Simulation summary

With r²SCAN+rVV10, we obtain for hexafluoroacetylacetone (enol) adsorbed on bare NiSi(010), in the setting Pnma, whose b is the shortest axis (0.89 intact molecules per nm²) (remark: the thin slab distorts; the surface is metastable, as it has a lower form) a deformation energy of the surface of 0.48 eV, a deformation energy of the adsorbate of 3.66 eV, an interaction energy of the deformed adsorbate and surface of -7.22 eV and a nonlocal dispersion term of the adsorption energy of -0.72 eV. Calculations on the B–In complex ($\mathrm{B_{Si}}$–$\mathrm{In_{Si}}$) in Si (spin magnetic moments of 1 and 0 μB in charge states -1 and -2, respectively) with r2SCAN meta-GGA (remark: the pair isn't bound at some charges; such barriers missed their lab check, and real ones can be far lower) yield a classical capture barrier from the configuration-coordinate curves (electron capture at charge -1) of 0.05 eV, a Marcus capture barrier (electron capture at charge -1) of 0.11 eV and a Marcus capture barrier (hole capture at charge -2) of 0.33 eV. With transition-state theory on r²SCAN+rVV10, we obtain for the reaction Al-O + NH3 → Al-NH2 + H-O of one molecule with one Al-O bond in HfAl$_2$O$_5$ (amorphous) (single 1.8 Å bond picked for low TS energy, attacked Al 4-fold coordinated by O, leaving O 3-fold coordinated by Al with its other bonds at 120° and 131° to this one) (remark: not checked against measurements; a learned potential made the glass; other bonds change too; may be several orders of magnitude too high; the search is unsure in glasses with a metal; includes the molecule's move from another atom, where it may react more easily; no tunnelling or back reaction) a log10 of the rate constant in s⁻¹ (once the molecule is beside the bond, 25 °C) of 10.0. With r2SCAN meta-GGA, we obtain for an O atom (bonded to 2 In, 1 Ga and 1 Zn; 3.04 Å from the defect) at interstitial H (charge -1; as a hydroxyl; nearest metals Zn at 2.4 Å, In at 2.5 Å, Zn at 2.7 Å, Zn at 2.7 Å and In at 2.9 Å) in amorphous indium gallium zinc oxide with an atomic ratio of In:Ga:Zn = 2:1:2 (remark: not checked against measurements; a learned potential made the glass; metals trap two of the electrons, and in HSE06 such forms are almost never as stable as charge +1; includes a lasting rearrangement of the glass; without the cell's charged background, about 0.2 eV higher per unit of positive charge; with the core hole its sign may differ) an initial-state O 1s binding-energy shift (relative to its element's mean in the defect-free film) of 0.15 eV and an initial-state O 1s binding-energy shift (relative to the same atom without the defect) of 0.34 eV.